Computed values

monoclinic Cl5In2Ti (Cm); r2SCAN+U+rVV10 shifted to the HSE06 gap; refractive index in the long-wavelength limit 1.95; ε_inf 3.82; 589 nm refractive index 2.04; optical birefringence (λ → ∞) 0.054; birefringence at 589 nm 0.065; direct-transition absorption onset at α = 1 × 10⁴ cm⁻¹ 2.68 eV